Calculated properties

Crystal, Symmetry, Case, Method, Net spin on all the C atoms [electrons], Net spin on all the Cl atoms [electrons], Net spin on all the N atoms [electrons], Net spin on all the Si atoms [electrons]
4H-silicon carbide, #186, "N_C–Cl_C pair, 4H, charge state +1, S = 1/2, hh configuration on the C sublattice, approx. C1 symmetry", PBEsol on HSE06 geometries, 0.29, 0.02, 0.00, 0.69